Simulation summary

Co in #194, random distribution of interstitial carbon, 12.0 per 100 host sites, ferromagnetic initial configuration, static lattice, directionally averaged, two-current model
functional: PBEsol + Kubo-Greenwood
remark: not checked against measurements; spin mixing could raise it; functionals differ widely on it
residual resistivity ρ$_0$: 46.6 μΩ-cm
concentration-normalised residual resistivity of the defects: 3.9 μΩ cm per % of sites

m-HfO$_2$, complex of aluminum replacing hafnium and hydrogen at an interstitial site, charge -1, spin 1/2, about C1 symmetry, nucleus: Hf with 7 O at 2.05 to 2.24 Å, 3.43 Å from the atom with the most spin
functional: HSE06
remark: hardly checked against measurements for such a metal; this charge is never the stable one; the orbital term is left out, and may be large; the isotropic part lacks core polarization
¹⁷⁷Hf Fermi contact hyperfine interaction: 20.2 MHz
¹⁷⁷Hf anisotropic hyperfine parameter b (A∥ = a + 2b): -1.00 MHz

4H-SiC, complex of oxygen replacing carbon and oxygen replacing carbon, 4H polytype, charge -1, spin 1/2, on the hexagonal site of C and the hexagonal site of C, about C1 symmetry, nucleus: Si with 1 O at 1.86 Å and 3 C at 1.92 to 1.94 Å, with the most spin
functional: DD-PBE0 on HSE06 geometries
remark: the isotropic part lacks core polarization
²⁹Si a$_{iso}$: -248 MHz
²⁹Si anisotropic hyperfine parameter b (with A∥ = a + 2b): -23.3 MHz

pristine (110) facet of Mo, ordered monolayer of the phosphonic acid C11H25O4P (R-PO(OH)2 → RPO3H* + ½ H2, R = 11-hydroxyundecyl), 4.09 molecules/nm², 2 per cell
functional: rev-vdW-DF2
remark: this kind of calculation missed its lab check; such tilts were far too large
average tail tilt angle from the surface normal: 46 °

Be-doped monoclinic ZrO$_2$ (P21/c) with Be on 6.25% of cation sites and charge-compensating vacancies on 3.12% of O sites, zero stress, one Zr$_{30}$Be$_2$O$_{62}$ special quasirandom structure (SQS)
functional: PBEsol
remark: not checked against measurements
mean optical dielectric constant: 5.09

gaseous Cu(nacnac)(PH3)⁺, doublet, cation of: (N,N'-dimethyl-2,4-pentanediiminato)(phosphine)copper
functional: ωB97X-D3(BJ)
E$_{ZPE}$: 6.021 eV

the aqueous equilibrium [Ce(HO2)(H2O)6]²⁺ ⇌ [Ce(HO2)(OH)(H2O)5]⁺ + H⁺, ligand, in any protonation state: peroxide
functional: ωB97M-V/C-PCM//B3LYP-D4 with no outer waters and a literature proton hydration energy
remark: the same calculation in ωB97M-V/SMD missed its lab check
negative base-10 logarithm of the acid dissociation constant at 25 °C: 4.2

PdIn intermetallic in #221, r2SCAN-relaxed structure
functional: LAK + Boltzmann transport with a constant mean free path
remark: not checked against measurements
relative resistivity change in a transverse magnetic field (orbital effect, averaged over three axes, B times mean free path of 100 T nm): 0.51 %
relative resistivity change in a transverse magnetic field (orbital effect, averaged over three axes, B times mean free path of 1000 T nm): 15 %
three-axis-averaged longitudinal orbital magnetoresistance at Bλ = 100 T·nm: 0.14 %
three-axis-averaged longitudinal orbital magnetoresistance at Bλ = 1000 T·nm: 6.2 %

clean (0001) surface of ruthenium, tricarbonyl(trimethylenemethane)ruthenium adsorbed on a full inhibitor layer of HCOOH (bound by HCOOH → CHO2* + ½ H2; 7.6 per nm²), less one molecule per cell,, in-plane cell area 1.57 nm²
functional: r2SCAN+rVV10
remark: not checked against measurements; the inhibitors move aside, over an unknown barrier
energy change on adsorption of the intact molecule (negative if bound): -0.84 eV

α-cristobalite SiO2(101) with 4.9 single silanols per nm², O atom (in C6H19BHfN3O2; bonded to B and Hf; accepting an H bond from O) of the adsorbed product of the step B-O-H* + Hf(NMe2)4 → B-O-Hf(NMe2)3* + HNMe2 (earlier: BCl3 binds at O-H and loses Cl as HCl, then H2O replaces the grafted group's Cl with OH, releasing HCl (twice)), coverage 0.61 per nm²
functional: r2SCAN ΔSCF on r2SCAN+rVV10 geometries
remark: not checked against measurements; the product may have lower forms
O 1s binding energy shift relative to O bonded to 2 H in gas-phase H$_2$O: -3.07 eV
O 1s XPS shift due to initial-state effects, relative to O with 2 bonded H neighbors in H$_2$O vapor: -0.07 eV
O 1s BE shift due to final-state effects, referenced to O with 2 bonded H neighbors in H$_2$O vapor: -3.00 eV

the gas-phase dissociative ionization e⁻ + GeFI → GeI⁺ + F + 2 e⁻
functional: B2GP-PLYP-D3(BJ)//ωB97X-D3(BJ)
remark: not checked against measurements
thermochemical threshold E$_{th}$(0 K): 12.39 eV

gaseous SnMe2Et, name: ethyldimethyltin
functional: B2GP-PLYP-D3(BJ)//ωB97X-D3(BJ)
remark: not checked against measurements
IE_v: 7.07 eV
ionization energy (adiabatic): 6.22 eV
vertical electron affinity EA_v: 0.92 eV
adiabatic electron affinity: 1.58 eV
vertical photodetachment energy of the anion: 1.97 eV